Calculated properties

## orthorhombic palladium germanide (Pd3Ge) in Pnma, no. 62, (021) slab
r2SCAN results
surface energy γ: 1.47 J/m^2

## rhombohedral aluminum antimonide (Al16Sb19) in R3, no. 146, (10-11) slab
r2SCAN+rVV10 results
remark: may be polar
surface energy γ: 0.75 J/m^2